Formula; Case; Method; Remark; ETS − E(separated reactants) [eV]; ETS − EIS, with the adsorbed state as initial state (IS) [eV]; Shift of the transition-state energy by the inhibitor, inhibited less uninhibited surface, each at its best site [eV]
amorphous HfO2 with 6.7 OH per nm²; "reaction O-H* + Hf(MeCp)2Me(OMe) → O-Hf(MeCp)2(OMe)* + CH4 (Hf(MeCp)2Me(OMe) = methoxo(methyl)bis(methylcyclopentadienyl)hafnium) at a full inhibitor layer of trimethoxy(propyl)silane (bound by Si(nPr)(OMe)3 + H* → SiC5H13O2* + CH4O; 2.5 per nm²), less one molecule per cell,, 1.19 nm² cell"; ωB97M-V//r2SCAN+rVV10; "not checked against measurements; a spectator ligand has slipped on or left its metal; one patch of a glass that a learned potential made"; 0.94; 2.21; 1.43